Calculations on NaTlFe2S4 (Cm) with DFT (LDA) (remark: not the ground state; doubtful) yield a D(E) averaged from about 0.4 eV below to about 0.4 eV above EF of 0.665 states/eV per atom.
With DFT (LDA), we obtain for rhombohedral RuPt2Al4 (R-3m) (uniaxial strain ε = +1% along [0001]) a D(E) averaged from about 0.2 eV below to about 0.2 eV above EF of 0.261 states/eV per atom.
Calculations on Mg4MoTeO10 (Amm2) with GAM yield a me* of 3.45 m_e.
With DFT-r2SCAN, we obtain for trigonal CaScLi2Ga2 (P-3m1) ((0001)-plane biaxial strain: +1.5%) a minimum optical phonon frequency ω_min at the Γ point (imaginary modes negative) of 84.62 cm-1.
Calculations on CaMg2Pt2 (I4/mmm) with DFT-r2SCAN yield a D(E) averaged from about 0.2 eV below to about 0.2 eV above EF of 0.339 states/eV per atom, a Drude ħω_p (rms average over x, y and z) of 5.418 eV, an in-plane Drude plasma frequency of 4.390 eV, a Drude ħω_p (c-axis component) of 7.037 eV, a ρ0λ averaged over transport directions of 14.66 10⁻¹⁶ Ω m² and an ab-plane ρ × λ of 21.97 10⁻¹⁶ Ω m².
With r²SCAN+rVV10, we obtain for tetragonal V4CoAg (P4/mmm) (constrained to the Ti4CoAg lattice) a magnetic moment of 0.8 μ_B/atom.
With DFT (LDA), we obtain for cubic IrRhZnAl (F-43m) a ΔHf of -0.7 eV/atom.
Calculations on orthorhombic Sc4Se5S (Fdd2) with DFT-r2SCAN (remark: doubtful) yield an ε(0) of 21.